[r2SCAN] SrPt4Bi (F-43m): absorption cross section per unit volume of a small sphere in water from 400 to 700 nm = 15 μm²/μm³, absorption cross section per unit volume of a small sphere in water from 700 to 1350 nm = 4.3 μm²/μm³
[r2SCAN] CaIrZnGe₂ (I4̄m2): absorption cross section per unit volume of a small sphere in water from 400 to 700 nm = 18 μm²/μm³, absorption cross section per unit volume of a small sphere in water from 700 to 1350 nm = 8.1 μm²/μm³
[r2SCAN] Zr₆IrAu (I4/mmm): absorption cross section per unit volume of a small sphere in water from 400 to 700 nm = 16 μm²/μm³, absorption cross section per unit volume of a small sphere in water from 700 to 1350 nm = 3.7 μm²/μm³
[r2SCAN] Ti₆MnTe₂ (P6̄2m): absorption cross section per unit volume of a small sphere in water from 400 to 700 nm = 13 μm²/μm³, absorption cross section per unit volume of a small sphere in water from 700 to 1350 nm = 4.0 μm²/μm³
[r2SCAN] Y₄NiPd₃ (Pm): absorption cross section per unit volume of a small sphere in water from 400 to 700 nm = 21 μm²/μm³, absorption cross section per unit volume of a small sphere in water from 700 to 1350 nm = 6.2 μm²/μm³
[r2SCAN] SrNiIr₂Ga₄ (R3̄m): absorption cross section per unit volume of a small sphere in water from 400 to 700 nm = 21 μm²/μm³, absorption cross section per unit volume of a small sphere in water from 700 to 1350 nm = 5.1 μm²/μm³
[r2SCAN] Y2PdZn4Ga3 (P-4m2): absorption cross section per unit volume of a small sphere in water from 400 to 700 nm = 18 μm²/μm³, absorption cross section per unit volume of a small sphere in water from 700 to 1350 nm = 5.6 μm²/μm³
[r2SCAN] Pt (R3̄m): absorption cross section per unit volume of a small sphere in water from 400 to 700 nm = 12 μm²/μm³, absorption cross section per unit volume of a small sphere in water from 700 to 1350 nm = 1.8 μm²/μm³
[r2SCAN] Pd5PtAu2 (Pbam): absorption cross section per unit volume of a small sphere in water from 400 to 700 nm = 18 μm²/μm³, absorption cross section per unit volume of a small sphere in water from 700 to 1350 nm = 3.4 μm²/μm³
[r2SCAN] CrPt₆Sn (P4/mmm): absorption cross section per unit volume of a small sphere in water from 400 to 700 nm = 11 μm²/μm³, absorption cross section per unit volume of a small sphere in water from 700 to 1350 nm = 4.1 μm²/μm³
[r2SCAN] Hf₆NiBi₂ (P6̄2m): absorption cross section per unit volume of a small sphere in water from 400 to 700 nm = 14 μm²/μm³, absorption cross section per unit volume of a small sphere in water from 700 to 1350 nm = 4.5 μm²/μm³
[r2SCAN] RhPdPtSb (P4/nmm): absorption cross section per unit volume of a small sphere in water from 400 to 700 nm = 17 μm²/μm³, absorption cross section per unit volume of a small sphere in water from 700 to 1350 nm = 4.9 μm²/μm³
[r2SCAN] Pd₂PtCu₄ (Immm): absorption cross section per unit volume of a small sphere in water from 400 to 700 nm = 19 μm²/μm³, absorption cross section per unit volume of a small sphere in water from 700 to 1350 nm = 4.6 μm²/μm³
[r2SCAN] AgSc6S4 (Cmcm): absorption cross section per unit volume of a small sphere in water from 400 to 700 nm = 32 μm²/μm³, absorption cross section per unit volume of a small sphere in water from 700 to 1350 nm = 7.1 μm²/μm³
[r2SCAN] ZrPd₇Ga₂ (I4/mmm): absorption cross section per unit volume of a small sphere in water from 400 to 700 nm = 12 μm²/μm³, absorption cross section per unit volume of a small sphere in water from 700 to 1350 nm = 3.2 μm²/μm³
[r2SCAN] ZrPd (Pmma): absorption cross section per unit volume of a small sphere in water from 400 to 700 nm = 21 μm²/μm³, absorption cross section per unit volume of a small sphere in water from 700 to 1350 nm = 5.0 μm²/μm³
[r2SCAN] Ca₃Au₄Ga₄ (Immm): absorption cross section per unit volume of a small sphere in water from 400 to 700 nm = 20 μm²/μm³, absorption cross section per unit volume of a small sphere in water from 700 to 1350 nm = 5.4 μm²/μm³
[r2SCAN] ordered Mg₂.₅Zn₀.₅Rh₂ (P4/mmm): absorption cross section per unit volume of a small sphere in water from 400 to 700 nm = 23 μm²/μm³, absorption cross section per unit volume of a small sphere in water from 700 to 1350 nm = 4.6 μm²/μm³
[r2SCAN] Nb₂RhIr₉ (P4/mmm): absorption cross section per unit volume of a small sphere in water from 400 to 700 nm = 7.7 μm²/μm³, absorption cross section per unit volume of a small sphere in water from 700 to 1350 nm = 3.1 μm²/μm³
[r2SCAN] Pd₆PtGa (P4/mmm): absorption cross section per unit volume of a small sphere in water from 400 to 700 nm = 17 μm²/μm³, absorption cross section per unit volume of a small sphere in water from 700 to 1350 nm = 3.2 μm²/μm³
[r2SCAN] Sr₂CuAu₄Sn₃ (P4̄m2): absorption cross section per unit volume of a small sphere in water from 400 to 700 nm = 22 μm²/μm³, absorption cross section per unit volume of a small sphere in water from 700 to 1350 nm = 6.8 μm²/μm³
[r2SCAN] ZrAl3-type MgPd₃: absorption cross section per unit volume of a small sphere in water from 400 to 700 nm = 17 μm²/μm³, absorption cross section per unit volume of a small sphere in water from 700 to 1350 nm = 4.4 μm²/μm³
[r2SCAN] Ta₄GeB₂As (P6̄m2): absorption cross section per unit volume of a small sphere in water from 400 to 700 nm = 13 μm²/μm³, absorption cross section per unit volume of a small sphere in water from 700 to 1350 nm = 4.4 μm²/μm³
[r2SCAN] LaCu₄Al (Cmmm): absorption cross section per unit volume of a small sphere in water from 400 to 700 nm = 26 μm²/μm³, absorption cross section per unit volume of a small sphere in water from 700 to 1350 nm = 3.4 μm²/μm³
[r2SCAN] V₂AlN (P6₃/mmc): absorption cross section per unit volume of a small sphere in water from 400 to 700 nm = 12 μm²/μm³, absorption cross section per unit volume of a small sphere in water from 700 to 1350 nm = 5.2 μm²/μm³
[r2SCAN] Sc₂Os₅B₄ (Pbam): absorption cross section per unit volume of a small sphere in water from 400 to 700 nm = 5.7 μm²/μm³, absorption cross section per unit volume of a small sphere in water from 700 to 1350 nm = 1.8 μm²/μm³
[r2SCAN] HfTi4Ru (C2/m): absorption cross section per unit volume of a small sphere in water from 400 to 700 nm = 11 μm²/μm³, absorption cross section per unit volume of a small sphere in water from 700 to 1350 nm = 4.3 μm²/μm³
[r²SCAN+rVV10] ZrTiTe4 (C2/m): absorption cross section per unit volume of a small sphere in water from 400 to 700 nm = 16 μm²/μm³, absorption cross section per unit volume of a small sphere in water from 700 to 1350 nm = 5.9 μm²/μm³
[r2SCAN] LaMgNi2 (Pnma): absorption cross section per unit volume of a small sphere in water from 400 to 700 nm = 16 μm²/μm³, absorption cross section per unit volume of a small sphere in water from 700 to 1350 nm = 4.5 μm²/μm³
[r2SCAN] ZrIrSn (F4̄3m): absorption cross section per unit volume of a small sphere in water from 400 to 700 nm = 5.4 μm²/μm³, absorption cross section per unit volume of a small sphere in water from 700 to 1350 nm = 9.0 μm²/μm³
[r2SCAN] Hf2TaZn (P4/mmm): absorption cross section per unit volume of a small sphere in water from 400 to 700 nm = 15 μm²/μm³, absorption cross section per unit volume of a small sphere in water from 700 to 1350 nm = 6.2 μm²/μm³
[r2SCAN] Rh₄GeAs₃ (Pm): absorption cross section per unit volume of a small sphere in water from 400 to 700 nm = 11 μm²/μm³, absorption cross section per unit volume of a small sphere in water from 700 to 1350 nm = 3.9 μm²/μm³